## MoN in Pnma, silicon hopping between interstitial positions, b < c < a
DFT (r2SCAN) results
Bader charge on Si at the saddle point: 1.64 e
magnetic moment of Si at the transition state: 0.0 μ_B
relaxation volume ΔV_rel at the transition state: 20.2 Å^3
minimum Si-N distance at the transition state: 1.62 Å

## a-HfO₂ (6.7 OH/nm²), C atom (bonded to 3 H and N; one of 4 alike) of intact adsorbed SiMe2(NMe2)2, coverage = 0.84/nm2
HSE06 ΔSCF on r2SCAN+rVV10 geometries results
remark: not checked against measurements; one small patch, and a learned potential made the glass
C 1s core-electron binding energy shift (ΔCEBE) from C with 3 H and one N as bonded neighbors in an isolated Me2Si(NMe2)2 molecule: -1.05 eV

## bare Co(0001), reaction EtOH → OEt* + H* (by O-H scission; EtOH = ethanol), 0.84 nm² cell
rev-vdW-DF2//r2SCAN+rVV10 results
remark: r2SCAN+rVV10 missed its lab check on barriers
activation barrier from the adsorbed state: 0.82 eV
transition-state energy relative to the separated reactants: 0.20 eV

## zinc blende InP, hydrogen-beryllium pair (Hᵢ–Be_{In}), charge 0, C3v symmetry, local vibrational mode: the 2nd highest of 7 found about its light atoms, 2-fold degenerate
DFT (r2SCAN) results
remark: further local modes may be missing
deuterium isotopic shift Δν in the harmonic approximation (D substituted for the defect H): -3.9 cm^-1
ν(H)/ν(D) (harmonic, H → D at the defect): 1.007

## TaPd₂ in Immm, r2SCAN-optimized geometry with lattice parameters a < b < c
hybrid DFT (HSE06) results
average Fermi velocity: 7.03 ×10⁵ m/s

## a-Ta₂O₅ (4.7 OH/nm²), reaction [C2H3O2]H* + Ru(EtCp)2 → [C2H3O2]Ru(EtCp)* + EtCpH (Ru(EtCp)2 = bis(ethylcyclopentadienyl)ruthenium) at a full inhibitor layer of acetic acid (bound by AcOH + OH* → C2H3O2* + H2O; 3.9 per nm²), supercell area of 1.27 nm²
r2SCAN+rVV10 results
remark: not checked against measurements; one patch of a glass that a learned potential made; the reference layer relaxed to a lower form; the slab has a lower form
transition-state energy relative to the separated reactants: 0.76 eV
activation barrier from the adsorbed state: 1.60 eV
ΔE_r for forming the adsorbed products from the non-interacting reactants: 0.19 eV
ΔE_rxn (separated reactants → separated products): 0.99 eV

## Ru(0001)-p(2×2)-O (θ = 1/4, hcp sites), surface O atom (bonded to 3 Ru, and to Sn of the adsorbate; level with the adsorbate-free surface's top heavy atom) beside reacted SnCl4 (split into Cl3Sn (on O and Ru) and Cl (on Ru)), coverage = 0.99/nm2
r2SCAN ΔSCF on r2SCAN+rVV10 geometries results
remark: its lab check passed, but had no case like this; other products may be lower
oxygen 1s electron binding energy below the Fermi level after calibration against a single experimental peak: 530.86 eV

## AlBrI₂_ad → AlBrI_ad + I_ad on Al-terminated γ-TiAl (110)
rev-vdW-DF2 results
remark: the saddle is mainly another motion than the bond's breaking
breaking Al-I bond distance at the TS: 2.83 Å
ν‡ (magnitude of the imaginary frequency, fixed slab): 6 cm^-1
net Bader charge of the adsorbate at the transition state: -1.23 e
zero-point vibrational energy correction to the forward reaction barrier: 0.00 eV